| formula | system | method | remark | result |
|---|---|---|---|---|
| bare Co(0001) | ordered monolayer of the alcohol C18H38O (R-OH → RO* + ½ H2, R = octadecyl) | r2SCAN+rVV10 on rev-vdW-DF2 geometries | this kind of calculation missed its lab check | packing density with the lowest energy per molecule (out of 3.81, 4.76 and 5.44) 3.81 molecules/nm² |
| I loss from SiH2I2* to give SiH2I* and I* on the Si-terminated (112) facet of tetragonal-phase WSi2 already carrying 12.9 O adatoms per nm² | A = 1.24 nm² | harmonic transition-state theory on r2SCAN+rVV10//rev-vdW-DF2 | the same calculation in rev-vdW-DF2 missed its lab check on clean surfaces' barriers; the surface itself rearranges; it may split as it lands; may include a further rebuilding of the surface; only an estimate, as no saddle converged | log10 of the forward rate constant in s⁻¹ (200 °C) -4.7; log10 of the forward rate constant in s⁻¹ (300 °C) -1.5; log10 of the forward rate constant in s⁻¹ (400 °C) 0.7 |
| slab model of the orthorhombic Pca21 Hf0.5Zr0.5O2 (101) surface (free-standing, 8 cation layers) | c-axis polarization, alternating hafnium and zirconium planes, HF uptake of 1 per 37 Å² per side | one-shot HSE06 on r2SCAN+rVV10 orbitals and geometries | not checked against measurements | energy of the crystal that it was cut from relative to the bulk monoclinic (P21/c) phase 66.1 meV per cation |
| Hf0.5Zr0.5O2 + 3.12 at.% Be (cation basis), orthorhombic Pbca, antipolar, with 1.56% of O sites empty to balance the dopant charge | 0% biaxial strain relative to the polar phase's (001) plane, lowest-energy orientation for this phase, one Zr16Hf15BeO63 SQS cell | DFT-PBEsol | not checked against measurements | energy relative to the polar Pca21 film -4.1 meV per formula unit |
| bare WC(0001), ending in W | ordered monolayer of the phosphonic acid C8H19O3P (R-PO(OH)2 → RPO3H* + ½ H2, R = octyl), areal density 3.9 nm⁻², 2-molecule supercell | optB88-vdW on rev-vdW-DF2 geometries | not checked against measurements; noisy by about 0.05 eV | work function of the uncoated surface 5.10 eV |
| ZrCl4/α-Al2O3(1-102) (clean surface) | 0.82 intact molecules per nm² | HSE06-D3//r2SCAN+rVV10 | not checked against measurements | adsorption energy (negative if bound) -4.00 eV |
| β-Si3N4(0001) covered with NH2 (6.0 nm⁻²) and NH (6.0 nm⁻²) | band of the C-C stretch of CH bonded to two C and Ru (mixed with the skeletal bend at CH bonded to two C and Ru; C-C stretch of CH2 bonded to two C; the lower in wavenumber of 2 such; one mode per cell) at the reacting site after the step Ru(chd)(CO)3 → Ru(chd)(CO)2* + CO (chd = 1,3-cyclohexadiene), simulation cell of 1.5 nm² | r2SCAN+rVV10 | the product may have lower forms | mean length of the stretching bonds 1.427 Å; Cartesian force constant between the bond's two atoms (along the bond) 28.9 eV/Å²; share of the named motion in the band 33 % |
| monoclinic HfO2 | Lu_Hf–Cu_i complex, charge +1, spin 1/2, about C1 symmetry, nucleus: Hf with 7 O at 2.05 to 2.20 Å and 1 Cu at 2.55 Å, 2.55 Å from the atom with the most spin | DD-PBE0 on HSE06 geometries | - | net spin on the atom (in its Voronoi cell) -0.005 electrons |